First-principles data

DFT-PBEsol run on V3Al (space group No. 65), Vac_V⁰ defect (next to 14 V), supercell of 36 atoms, under aluminum-rich conditions finished: formation energy = 3.10 eV
DFT-PBEsol run on NaPrS2(11-20) slab (space group No. 166), 6.1 Å thin film finished: surface energy per unit area = 0.85 J m-2
DFT-HSE06 run on CuNi5Te8 (space group I-4m2) finished: DOS near E_F (about ±0.4 eV) = 0.468 states/eV per atom
vdW-DF2 run on Sc3Cu(001) slab (space group No. 62), 9.0 Å thin film finished: calculated energy gap = 0.00 eV
DFT-PBEsol run on Nb2MoZn (space group P4/mmm), (110) surface, 4.6 Å film finished: DOS near E_F (about ±0.2 eV) = 1.441 states/eV per atom
DFT-HSE06 run on Hf4MoPd3(110) slab (space group No. 123), 11.5 Å thin film (remark: doubtful: it includes the strain energy of another functional's geometry) finished: surface energy per unit area = 1.81 J m-2
HLE17 run on ZnCdSiF8 (space group No. 8) finished: CBM effective mass = 0.57 m0
r2SCAN+D3(BJ) run on NbMo2Se6 (space group No. 8), ultrathin sheet, 1 ML finished: WF = 5.54 eV
DFT-HSE06 run on Ag4Cd2SnGeS8 (space group Pm) finished: average distance from Ge to its 4 nearest neighbors = 2.231 Å, average distance from Sn to its 4 nearest neighbors = 2.400 Å
HSE12s run on Nb3V2N5 (space group P-6m2), O substituting for N (next to 3 Nb and 3 V), 1 in 20 finished: DOS near E_F (about ±0.4 eV) = 0.090 states/eV per atom
DFT-PBEsol run on In4AlBP4As2 (space group No. 1) finished: atomic volume = 22.4 Å3/atom
vdW-DF-cx run on In3GaS4 (space group No. 6), Se_S defect (site 4 of 4), substitution level 1/16 (remark: doubtful: it includes the strain energy of another functional's geometry) finished: substitution energy = 0.38 eV
optB88-vdW run on Sc4RhPd2In (space group R-3m), neutral Pd-on-In antisite, 32-atom cell, from the pure elements (remark: doubtful: it includes the strain energy of another functional's geometry) finished: formation energy = -0.99 eV
r2SCAN-L run on Ca2IrRh3 (space group R-3m), neutral Rh-on-Ir antisite, 24-atom cell, from the pure elements (remark: doubtful: it includes the strain energy of another functional's geometry) finished: formation energy = 0.18 eV
rev-vdW-DF2 run on RuCu4Ni4 (space group No. 139) finished: DOS near E_F (about ±0.4 eV) = 1.154 states/eV per atom, spin polarisation near the Fermi level = -33.74 %, largest local magnetic moment (spin contribution) = 1.257 μB
DFT-r2SCAN run on Hf2NiCu3Al2 (space group P3m1) finished: formation enthalpy = -0.44 eV atom⁻¹
DFT-PBEsol run on RbFeS2 (space group No. 12), Br_S defect (2-fold site), substitution level 1/20 finished: calculated largest E_g near the Fermi energy = 0.513 eV, calculated energy separation between the highest filled and lowest empty states = 0.000 eV
DFT-r2SCAN run on HfTi5N6 (space group No. 123), V_N⁰ defect (site 3 of 4), 48-atom supercell, referenced to the pure elements finished: formation energy = 3.09 eV
BEEF-vdW run on BaNi3 (space group No. 166) finished: DOS near E_F (about ±0.2 eV) = 0.952 states/eV per atom, ⟨v_F⟩ = 2.747 10⁵ m/s
DFT-r2SCAN run on Y3IrO(100) slab (space group No. 63), 7.3 Å thin film finished: surface energy per unit area = 1.16 J m-2
DFT-HSE06 run on In4AlAsSb4 (space group Imm2), (010) surface, 9.0 Å film finished: E_vac − E_CBM = 3.75 eV
r2SCAN+rVV10 run on Ti3InN (space group No. 221), Fe_In defect, substitution level 1/8 (remark: doubtful: the cells may differ in a second way, such as a distortion that only some of them made, so their differences needn't come from the stated change) finished: substitution energy = -0.04 eV
rev-vdW-DF2 run on ZrCrB (space group P4/nmm), (001) surface, 20.1 Å film (remark: doubtful: it includes the strain energy of another functional's geometry) finished: surface energy per unit area = 1.99 J m-2
PET-OMat-S (machine-learned potential) run on Pb2Ti3O8 (space group No. 2), Ga_Pb defect, substitution level 1/4 finished: substitution energy = 0.16 eV